{"compound": "alpha-Al2O3", "space_group": "R-3c", "system": "Cu on Al's site, charge 0, spin 1, about C3 symmetry, nucleus: Al with 6 O at 1.86 to 1.97 Å, 2.64 Å from the atom with the most spin", "method": "DD-PBE0 on HSE06 geometries", "quadrupole coupling constant CQ(²⁷Al) [MHz]": 2.45, "∫(ρ↑ − ρ↓) dV over the atom's Voronoi cell [electrons]": -0.004}
{"compound": "wurtzite AlN", "system": "C at the Al position, charge -2, spin 1/2, about Cs symmetry, nucleus: Al with 4 N at 1.86 to 1.90 Å, 2.95 Å from the atom with the most spin, mean of 2 alike", "method": "r2SCAN on HSE06 geometries", "remark": "this charge is never the stable one", "quadrupole coupling constant CQ(²⁷Al) [MHz]": -2.20, "∫(ρ↑ − ρ↓) dV over the atom's Voronoi cell [electrons]": 0.011}